Simulation summary

Crystal & Symmetry & Case & Theory & Result & lab value \\
\hline
hexagonal AuIn intermetallic & P6₃/mmc & - & PBEsol & elastic constant C33 135.5 GPa; elastic constant C44 37.00 GPa; Poisson's ratio (Hill average) 0.437 & - \\
trigonal calcium magnesium hydride Ca₂MgH₆ & P-3m1 & - & PBEsol & elastic constant C33 110.9 GPa; elastic constant C44 49.39 GPa; highest zone-centre vibration of the computed cell 1365 cm⁻¹; Poisson's ratio (Hill average) 0.179; longitudinal speed of sound in a polycrystal 7.499 km/s; transverse speed of sound in a polycrystal 4.687 km/s & - \\
hcp elemental silver & P6₃/mmc & - & HSE06 & elastic constant C33 143.6 GPa; elastic constant C44 21.61 GPa; Poisson's ratio (Hill average) 0.359; longitudinal speed of sound in a polycrystal 3.516 km/s; transverse speed of sound in a polycrystal 1.649 km/s; elastic Debye temperature 211.9 K & Ag (Fm-3m): longitudinal speed of sound 3.65 km/s (isotropic), transverse speed of sound 1590 m/s (from measured elastic properties), Debye temperature 225 K (bulk); Ag (fcc, Fm-3m): Poisson's ratio 0.367 \\
hexagonal ordered Mo₀.₅W₀.₅N₂ & P-6m2 & 1 + 1 superlattice & PBEsol & elastic constant C33 1010 GPa; elastic constant C44 226.7 GPa; Poisson's ratio (Hill average) 0.240; longitudinal speed of sound in a polycrystal 8.249 km/s; transverse speed of sound in a polycrystal 4.823 km/s; elastic Debye temperature 754.8 K & - \\
rhombohedral cesium scandium oxide CsScO₂ & R-3m & - & PBEsol+U & elastic constant C33 208.0 GPa; elastic constant C44 34.04 GPa; highest zone-centre vibration of the computed cell 496.2 cm⁻¹; Poisson's ratio (Hill average) 0.263; longitudinal speed of sound in a polycrystal 5.691 km/s; transverse speed of sound in a polycrystal 3.227 km/s & - \\
tetragonal cesium rubidium cadmium antimonide CsRbCd₂Sb₂ & P4mm & - & r2SCAN & elastic constant C33 25.01 GPa; elastic constant C44 6.06 GPa; Poisson's ratio (Hill average) 0.281; longitudinal speed of sound in a polycrystal 2.488 km/s; transverse speed of sound in a polycrystal 1.374 km/s; elastic Debye temperature 137.9 K & - \\
tetragonal dizirconium silicide & P4/nmm & - & PBEsol & elastic constant C33 294.1 GPa; elastic constant C44 75.21 GPa; Poisson's ratio (Hill average) 0.278; longitudinal speed of sound in a polycrystal 5.964 km/s; transverse speed of sound in a polycrystal 3.305 km/s; elastic Debye temperature 410.6 K & - \\
tetragonal NbW₂Al intermetallic & P4/mmm & - & HSE06 & elastic constant C33 236.2 GPa; elastic constant C44 160.9 GPa; Poisson's ratio (Hill average) 0.350; longitudinal speed of sound in a polycrystal 5.102 km/s; transverse speed of sound in a polycrystal 2.450 km/s; elastic Debye temperature 325.5 K & - \\